DFT results

Crystal  Space group  System  Method  Result
rhombohedral As₄HgIn₄Se  R3m, no. 160  -  r2SCAN+rVV10  elastic shear modulus 25 GPa; E 66 GPa
orthorhombic CdCsLuTe₃  Cmcm, no. 63  -  r2SCAN  r2SCAN phonon thermal conductivity in the a direction at 300 K from Boltzmann transport theory 1.32 W/(m·K); lattice thermal cond. κ_latt ∥ b (T = 300 K, r2SCAN, Boltzmann eq.) 0.33 W/(m·K); c-axis κ_lat at 300 K from first-principles Boltzmann transport (r²SCAN) 0.84 W/(m·K); Λ50 at 300 K (phonon BTE, r2SCAN) 11.6 nm; κL (avg., isotopically pure, 300 K, r2SCAN-BTE) 0.84 W/(m·K); four-phonon contribution to the total scattering rate of heat-carrying phonons at 300 K (BTE, r2SCAN) 16.7 %
Ba2InTaO6  Fm-3m  (100) surface  r2SCAN  surface energy 1.2 J m-2
tetragonal ordered Cd₀.₅Zn₀.₅Te  I4̄2d, no. 122  -  r2SCANh  calculated direct band gap 1.94 eV; calculated band gap including spin-orbit coupling 1.67 eV; density 5.69 g/cc; signed distance to the hull of all other phases (positive above) 5 meV per atom
defect chalcopyrite ZnGa2S4  I-4  -  r2SCAN  E_f -0.9 eV/atom
rhombohedral AsInSZn  R3m, no. 160  temperature: 600, bands: hse06, carriers: holes, doping: 19  AMSET without the carriers' screening of phonons (r2SCAN's bands fitted to HSE06's, without spin-orbit coupling)  μh (AMSET, 600 K) 31 cm2/V·s; μh (AMSET, 600 K, second-best axis) 45 cm2/V·s; POP share of the total hole scattering rate at 600 K (pure crystal) 90 %; polar optical phonon scattering rate of holes in the pure crystal at 600 K 109.2 per ps; AMSET carrier mobility at a p-type doping level of 10¹⁹ cm⁻³ and T = 600 K 25 cm2/V·s; electrical conductivity σ computed with AMSET for 10¹⁹ cm⁻³ hole doping at 600 K 41 S/cm
rhombohedral Ho₃O₆Sc  R3̄, no. 148  (213̄4) face  r2SCAN+rVV10  surface energy 1.6 J m-2
monoclinic ClCu₄NaO₉P₂  P2₁/c, no. 14  -  r2SCAN+U  E_f -1.7 eV/atom